First-principles data

Cu3Ba2O5 [Immm], (010) face, 3.9 Å slab by HSE06 hybrid DFT (remark: doubtful) -> work function Φ 2.60 eV
ZnBeTe2 [Pmn2_1] by PET-MAD-S 1.6 (machine-learned potential) -> bulk modulus B_0 50 GPa
HfZrNi3 [Cmc21] by DFT-LDA (remark: doubtful: it includes the strain energy of another functional's geometry) -> enthalpy of formation -0.43 eV/atom
CaAu2In2 [I4/mmm], (100) surface, 6.5 Å film by r2SCAN+D3(BJ)-ATM (remark: doubtful) -> DOS near E_F (about ±0.2 eV) 0.627 states/eV per atom
MoNbSe3Te [P-3m1], substitutional Cl on the Te site, 1/6 substitution by r2SCAN+rVV10 -> cell length a 3.417 Å, unit-cell edge length c 26.60 Å, mean dopant-site bond length (CN = 3) 2.520 Å, atomic volume change ΔΩ/Ω_0 -1.239 %
Ru2SrBGe2 [P4/mmm], substitutional Ba on the Sr site, 1/4 substitution by DFT (PBEsol) -> DOS near E_F (about ±0.4 eV) 0.405 states/eV per atom
TaAs [I4_1md], substitutional Pb on the As site, 1/18 substitution by r2SCAN meta-GGA -> substitution energy E_sub 3.51 eV
monoclinic BaCO3, neutral C vacancy, 40-atom supercell, referenced to the pure elements by r2SCAN meta-GGA -> defect formation enthalpy ΔH_f 6.89 eV
GaCo2Ir2Mn2Si [P-4m2], substitutional Sn on the Ga site, 1/4 substitution by r2SCAN meta-GGA -> cell length a 4.148 Å, unit-cell edge length c 5.959 Å, mean dopant-site bond length (CN = 8) 2.637 Å, atomic volume change ΔΩ/Ω_0 1.844 %
Cr5Mn, (100) film, about 13 Å thick ({100} on the underlying cubic axes), with Mo for the outermost Cr by BEEF-vdW -> DOS near E_F (about ±0.2 eV) 0.950 states/eV per atom
Ga4InNAs4 [R3m], neutral Ga vacancy (site 1 of 4), supercell size: 40 atoms by r2SCAN meta-GGA -> mean outward relaxation of the nearest neighbours around the defect -0.224 Å, greatest distance moved by any host atom 0.260 Å
sulphotsumoite (Bi3Te2S), substitutional Ni on the Bi site (next to 3 S), 1/18 substitution by OFR2 (remark: doubtful: it includes the strain energy of another functional's geometry) -> substitution energy E_sub 1.52 eV
Mo8Ti [I4/mmm], neutral H interstitial, 27-atom supercell, Ti-rich conditions by DFT (PBEsol) -> defect formation enthalpy ΔH_f -0.04 eV
MnCuGa [P63/mmc] by PBEsol+DMFT -> maximum long-time d-shell magnetic moment in the paramagnetic phase 3.285 Bohr magnetons, largest instantaneous d-shell moment m_inst 3.487 Bohr magnetons
Ti4GeN3 [P6_3/mmc], substitutional C on the N site (site 1 of 2), with 16.7% carbon by r2SCAN+SOC -> DOS near E_F (about ±0.4 eV) 0.405 states/eV per atom
In2Al2AsSb3 [P1], neutral Sb-on-As antisite, 32-atom cell, from the pure elements by PET-OMat-S (machine-learned potential) -> defect formation enthalpy ΔH_f 0.30 eV
ordered Si0.5Ge0.5 [R3m], neutral Si on the Ge site (site 4 of 8), 48-atom supercell, Si-rich conditions by r2SCAN meta-GGA -> defect formation enthalpy ΔH_f 0.01 eV
RuBa2O2Se2 [C2/m], (010) face, 6.0 Å slab by r2SCAN meta-GGA -> surface energy per unit area 0.71 J/m2
M-type TaYO4, (110) face, 4.7 Å slab by r2SCAN+rVV10 -> ionisation energy 6.50 eV
KLiHgF6 [P312] by vdW-DF-cx -> DOS near E_F (about ±0.2 eV) 1.144 states/eV per atom, G_Hill 8.13 GPa, Young's modulus (Voigt–Reuss–Hill average) 21.92 GPa, elastic tensor component C11 38.09 GPa, elastic tensor component C12 23.79 GPa, elastic tensor component C13 18.29 GPa
AlB2-type Ga2Ba, (11-20) face, 13.1 Å slab by vdW-DF-cx -> DOS near E_F (about ±0.2 eV) 0.793 states/eV per atom
Pt3V [P2_1/m], (100) face, 9.4 Å slab by r2SCAN meta-GGA -> calculated VBM–CBM gap 0.00 eV
VCuGa2 [P4/mmm] by TASK -> DOS near E_F (about ±0.4 eV) 0.297 states/eV per atom
K4IBrCl2F4 [Amm2] by PET-MAD-S 1.6 (machine-learned potential) -> v_t (polycrystal) 1.609 km s⁻¹, Θ_D (elastic) 186.7 K